[r²SCAN] aluminum (Al) in Fm3̄m, hop of a single Mn impurity into an adjacent Al vacancy, hop length 2.83 Å, hop vector (0, 0.5, 0.5) in units of the lattice vectors a, b, c (remark: not checked against measurements): migration barrier = 1.01 eV